Calculated properties

r2SCAN run on Ti2TcAl in Fm-3m, cubic finished: modulus of rigidity (G) = 71 GPa, elastic modulus = 188 GPa
r2SCAN run on Er2Rh2Al in Immm finished: modulus of rigidity (G) = 38 GPa, elastic modulus = 102 GPa
r2SCAN run on TbPd3Au2 in Cmmm finished: modulus of rigidity (G) = 50 GPa, elastic modulus = 134 GPa
r2SCAN run on La4Zn2O in I4/mmm, tetragonal finished: modulus of rigidity (G) = 22 GPa, elastic modulus = 60 GPa
r2SCAN+rVV10 run on CdIn4As4S in R3m, rhombohedral finished: modulus of rigidity (G) = 26 GPa, elastic modulus = 68 GPa
r2SCAN run on Ta2GaC MAX phase finished: modulus of rigidity (G) = 122 GPa, elastic modulus = 307 GPa
r2SCAN+rVV10 run on Ca4Bi2O9 in P-3c1, trigonal finished: modulus of rigidity (G) = 51 GPa, elastic modulus = 132 GPa
r2SCAN+rVV10 run on C6H12O8·H2O in C2/c, monoclinic finished: modulus of rigidity (G) = 9 GPa, elastic modulus = 24 GPa
r2SCAN+rVV10 run on CdZnTe2 in I-42d, tetragonal finished: modulus of rigidity (G) = 19 GPa, elastic modulus = 49 GPa
r2SCAN+U run on La2NiO4 in Cmce, orthorhombic finished: modulus of rigidity (G) = 70 GPa, elastic modulus = 181 GPa
r2SCAN run on In4SbTe3 in I4/mmm finished: modulus of rigidity (G) = 23 GPa, elastic modulus = 61 GPa
r2SCAN run on ScNb2O6 in P42/mnm, tetragonal finished: modulus of rigidity (G) = 91 GPa, elastic modulus = 238 GPa
r2SCAN+rVV10 run on Hg4Te2SeS in I-4, tetragonal finished: modulus of rigidity (G) = 13 GPa, elastic modulus = 36 GPa
r2SCAN run on CuIn3 in P21/m, monoclinic finished: modulus of rigidity (G) = 9 GPa, elastic modulus = 25 GPa
r2SCAN run on Li2SrSiO4 (lithium strontium orthosilicate) in P3121, trigonal finished: modulus of rigidity (G) = 62 GPa, elastic modulus = 152 GPa
r2SCAN run on Sc4BSe3 in Cmmm, orthorhombic finished: modulus of rigidity (G) = 63 GPa, elastic modulus = 153 GPa